Simulation summary

Q: What does DD-RSH-CAM give for SbTeBr [P3m1, trigonal]?
A: The calculated energy gap is 1.27 eV.

Q: What does HSE give for Hf3Ta2SbN6 [P3m1, trigonal]?
A: The calculated energy gap is 0.00 eV.

Task: estimate the mBEEF result for Ga4NAs2P [R3m] (at 2.5 GPa).
Answer: average DOS within approximately ±0.2 eV of the Fermi level 0.050 states/eV per atom

Q: What does RPA@r2SCAN give for Nb2CuAl3 [R-3m, rhombohedral]?
A: The heat of formation is -0.44 eV/atom.

Q: What does vdW-DF3-opt2 give for KHgBr3 [Pm-3m]?
A: The polycrystalline Poisson's ratio ν (Hill average) is 0.368, the longitudinal acoustic velocity (polycrystalline average) is 2.881 km s⁻¹, the transverse sound velocity vt of the polycrystalline aggregate is 1.315 km s⁻¹ and the Debye temperature from elastic constants is 136.2 K.

Q: What does GGA-PBEsol give for CsK3S2 [P-4m2, tetragonal]?
A: The C13 is 11.59 GPa, the C33 is 33.17 GPa, the C44 is 4.96 GPa, the polycrystalline Poisson's ratio ν (Hill average) is 0.330, the longitudinal acoustic velocity (polycrystalline average) is 3.410 km s⁻¹ and the transverse sound velocity vt of the polycrystalline aggregate is 1.717 km s⁻¹.

Task: estimate the HSE result for LaBiCu2O4 [P-3m1, trigonal].
Answer: heat of formation -1.66 eV/atom

Task: estimate the GGA-PBEsol result for Hf4FeZn3 [P4/mmm, tetragonal] (spins alternating (001) planes).
Answer: calculated energy gap 0.00 eV

Task: estimate the HSE result for In5BP4Sb2 [Pm].
Answer: calculated minimum direct band gap 0.527 eV

Q: What does PET-OMAD-S (machine-learned potential) give for ScTiCu2Si2 [P2_1/m, monoclinic]?
A: The B0 is 126 GPa.

Task: estimate the r²SCAN result for Bi3RuTi2O9 [C2/m, monoclinic].
Answer: volume per atom 12.8 Å3/atom

Q: What does LDA give for In3VO7 [R3m, rhombohedral] (-2% biaxial strain in the (0001) plane)?
A: The calculated minimum direct band gap is 2.539 eV.

Q: What does LAK give for SrMg2Pd [Cmcm, orthorhombic] (on the lattice of SrMg2Cu)?
A: The calculated energy gap is 0.00 eV.

Task: estimate the r2SCAN+SOC result for Cd4BeSTe4 [R3m, rhombohedral].
Answer: volume per atom 30.6 Å3/atom

Task: estimate the r²SCAN result for Cd3Mg3TeS3Se2 [Cm].
Answer: mean distance between the magnesium site and the 4 closest atoms 2.575 angstrom

Q: What does r2SCAN+D3(BJ) give for Nb2Mo3Se10 [Cm, monoclinic] (-2.4% biaxial strain in the (001) plane)?
A: The calculated energy gap is 0.00 eV.